Calculated properties

Task: estimate the r²SCAN+U result for FeBi₂NaO₆ (space group P2₁, #4).
Answer: shear elastic modulus 56 GPa and elastic modulus (E) 144 GPa

Q: What does r²SCAN give for the (20-25) surface of Y2Al3Si (space group R-3m)?
A: The E_surf is 1.32 J/m^2.